H-terminated Si(111) (one H per surface Si atom), band of the umbrella of CH3 bonded to N (mixed with the antisymmetric deformation of CH3 bonded to N; 3 modes per cell) at the reacting site after the step Si-H* + Hf(NEtMe)4 → Si-Hf(NEtMe)3* + HNEtMe, 1.2 nm² cell by r²SCAN+rVV10 (remark: the product may have lower forms) -> intensity-weighted band center in the harmonic approximation 1442 cm⁻¹